First-principles data

r²SCAN+rVV10 with HSE06 band edges predicts that the V3B4(112) (Immm)/ZrO2(11-1) (P2_1/c) interface (remark: this method failed a lab check: a barrier's change between two metals on one substrate) has an electron barrier of 1.39 eV and a hole barrier of 3.81 eV.
r²SCAN+rVV10 with HSE06 band edges gives the LuIr2(111) (Fd-3m)/Sc2O2S(0001) (P6_3/mmc) interface (remark: this method failed a lab check: a barrier's change between two metals on one substrate) an electron barrier of 0.39 eV and a hole barrier of 2.85 eV.
r²SCAN with HSE06 band edges gives the Er3Si5/Si(111) interface, with interfacial Au (remark: this method failed its lab check; 4f levels left out) an electron barrier of 0.19 eV and a hole barrier of 0.93 eV.
r²SCAN+rVV10 with HSE06 band edges gives the polar orthorhombic hafnia-type ZrO2(210)–Nb(110) interface an electron barrier of 1.27 eV.
r²SCAN with hybrid band edges predicts that a-Ga0.5Si0.5O1.07N0.46 in contact with 1L MoS2 (remark: a learned potential made the glass; this method failed its lab check) has an electron barrier of 1.53 eV and a hole barrier of 1.676 eV.
r²SCAN+rVV10 with HSE06 band edges gives the NdS(100) (Fm-3m)/Ta3N5(001) (Cmcm) interface (remark: this method failed a lab check: a barrier's change between two metals on one substrate; 4f levels left out) an electron barrier of -0.05 eV and a hole barrier of 2.29 eV.
r²SCAN with HSE06 band edges predicts that NiAs on CdTe(001) (remark: this method failed a lab check: a barrier's change between two contacts on one III–V crystal; this method failed a lab check: a barrier's change between two nitrides or other such compounds on Si or Ge) has an electron barrier of 0.39 eV and a hole barrier of 0.85 eV.
r²SCAN+rVV10 with HSE06 band edges predicts that the Ti(0001) (P6_3/mmc)/Cu2HgSiSe4(010) (Pmn2_1) interface (remark: this method failed a lab check: a barrier's change between two metals on one substrate) has an electron barrier of 0.50 eV and a hole barrier of 0.54 eV.
DFT-HSE06 predicts that substitutional N on the Si site at the NiSi(212)/Si(001) interface (1.69×10¹⁴ cm⁻²) (remark: another sort of site lies lower; an idealized interface; the same calculation in r2SCAN failed its lab check) has an electron barrier of 0.75 eV and a hole barrier of 0.40 eV.
r²SCAN+rVV10 with HSE06 band edges predicts that the Ni(100) (Fm-3m)/GaAs(100) (F-43m) interface (remark: this method failed a lab check: a barrier's change between two metals on one substrate) has an electron barrier of 1.10 eV and a hole barrier of 0.20 eV. Measurements on Ni on GaAs find a Schottky barrier for electrons of 0.81 eV (1e+16 carriers per cm³, n-type, electrodeposited contact on anodically etched surface, C-V) and a Schottky barrier for holes of 0.62 eV (single crystal, (100) face, p-type, I-V).
r²SCAN+rVV10 with HSE06 band edges gives the SnO2-ended BaSnO3(001)–Co(0001) interface an electron barrier of -0.14 eV.
r²SCAN with HSE06 band edges gives the Pt2Sn3/Si(110) interface (remark: this method failed its lab check) an electron barrier of 0.64 eV and a hole barrier of 0.47 eV.
r²SCAN with HSE06 band edges gives the NiSi2/GaN(0001) interface (remark: this method failed its lab check) an electron barrier of 0.41 eV and a hole barrier of 2.74 eV.
r²SCAN+rVV10 with HSE06 band edges gives the Ta3B2(100) (P4/mbm)/TbVO4(110) (I4_1/amd) interface (remark: this method failed a lab check: a barrier's change between two metals on one substrate; 4f levels left out) an electron barrier of 0.41 eV and a hole barrier of 4.05 eV.
r²SCAN with HSE06 band edges predicts that the YCu5/GaAs(001) interface (remark: this method failed its lab check) has an electron barrier of 0.44 eV and a hole barrier of 0.78 eV.
r²SCAN with HSE06 band edges predicts that the Pt3Sn/SiGe(001) interface (remark: this method failed its lab check) has an electron barrier of 0.89 eV and a hole barrier of 0.14 eV.
r²SCAN with HSE06 band edges gives the Sc/BAs(001) interface (remark: this method failed a lab check: a barrier's change between two contacts on one III–V crystal; this method failed a lab check: a barrier's change between two nitrides or other such compounds on Si or Ge) an electron barrier of 0.75 eV and a hole barrier of 1.01 eV.
r²SCAN with HSE06 band edges gives the Ta/SiGe(001) interface (remark: this method failed a lab check: a barrier's change between two contacts on one III–V crystal; this method failed a lab check: a barrier's change between two nitrides or other such compounds on Si or Ge) an electron barrier of 0.56 eV and a hole barrier of 0.48 eV.
r²SCAN with HSE06 band edges gives the ZrCr2/AlGaN2(10-10) interface (remark: this method failed its lab check) an electron barrier of 1.78 eV and a hole barrier of 2.40 eV.
r²SCAN with hybrid band edges gives a-Ga0.9Si0.1O1.13N0.28 in contact with GaN (remark: a learned potential made the glass; this method failed a lab check: barrier for electrons) an electron barrier of 0.417 eV.
r²SCAN+rVV10 with HSE06 band edges predicts that Pm-3m TbZn(110) on P63/mmc GaS(0001) (remark: this method failed a lab check: a barrier's change between two metals on one substrate; 4f levels left out) has an electron barrier of 0.78 eV and a hole barrier of 1.50 eV.
r²SCAN with HSE06 band edges predicts that the Nb3Pt/GaSb(001) interface (remark: this method failed its lab check) has an electron barrier of 0.28 eV and a hole barrier of 0.25 eV.
r²SCAN with HSE06 band edges gives the CaSi/Si(111) interface, with interfacial Be (remark: this method failed its lab check) an electron barrier of 0.51 eV and a hole barrier of 0.61 eV.
r²SCAN with HSE06 band edges gives the ScCu/SiGe(110) interface (remark: this method failed its lab check) an electron barrier of 0.51 eV and a hole barrier of 0.53 eV.
r²SCAN+rVV10 with HSE06 band edges predicts that the MoTe2(001) (P2_1/m)/CdSiAs2(110) (I-42d) interface (remark: this method failed a lab check: a barrier's change between two metals on one substrate) has an electron barrier of 0.97 eV and a hole barrier of 0.48 eV.
r²SCAN+rVV10 with HSE06 band edges predicts that the FeNi3(100) (Pm-3m)/GeAsSe(001) (Pnna) interface (remark: this method failed a lab check: a barrier's change between two metals on one substrate) has an electron barrier of 1.45 eV and a hole barrier of 0.82 eV.
r²SCAN with HSE06 band edges predicts that the YTe/6H-SiC(0001) interface (remark: this method failed its lab check) has an electron barrier of 0.43 eV and a hole barrier of 2.48 eV.
r²SCAN with HSE06 band edges predicts that the V3Si/InGaP2(110) interface (remark: this method failed a lab check: a barrier's change between two contacts on one III–V crystal; this method failed a lab check: a barrier's change between two nitrides or other such compounds on Si or Ge) has an electron barrier of 0.88 eV and a hole barrier of 0.86 eV.
r²SCAN with HSE06 band edges predicts that the AuCu3/AlGaN2(000-1) interface (remark: this method failed its lab check) has an electron barrier of 2.76 eV and a hole barrier of 1.42 eV.
r²SCAN+rVV10 with HSE06 band edges gives the NdTe(100) (Fm-3m)/Ag2MoO4(110) (Fd-3m) interface (remark: this method failed a lab check: a barrier's change between two metals on one substrate; 4f levels left out) an electron barrier of 0.94 eV and a hole barrier of 2.55 eV.
r²SCAN+rVV10 with HSE06 band edges gives the V2AlC(0001) (P6_3/mmc)/HfS3(001) (P2_1/m) interface (remark: this method failed a lab check: a barrier's change between two metals on one substrate) an electron barrier of 0.00 eV and a hole barrier of 1.94 eV.
r²SCAN with HSE06 band edges gives the Pt2Ga3/In2AsP(110) interface (remark: this method failed its lab check) an electron barrier of 0.05 eV and a hole barrier of 0.71 eV.